Computed values

| Formula | Symmetry | Theory | Calculated Eg [eV] | experiment |
|---|---|---|---|---|
| wurtzite cadmium selenide | P6_3mc, No. 186 | PBE0-1/3 | 2.7 | band gap = 1.7 eV (bulk) |